First-principles data

With r2SCAN+rVV10, we obtain for Sn₂NiTe₃ (Cm, No. 8) a cell volume per atom of 27.8 A^3/atom.

With r2SCAN, we obtain for WTiC₂ (P6₃/mmc, No. 194) a density of 10.42 g/cm^3, an energy relative to competing phases of 15 meV atom⁻¹, a cohesion energy of 7.57 eV per atom and a density of states at the Fermi level of 0.08 per eV per atom.

Calculations on PdMgSr₄Si₂(211) (I4/mcm, No. 140) with r2SCAN yield a work function φ of 2.15 eV.

Calculations on Sr8YV3O16 (P4/m) with r2SCAN+U yield a modulus of rigidity of 65 GPa and an elastic modulus of 166 GPa.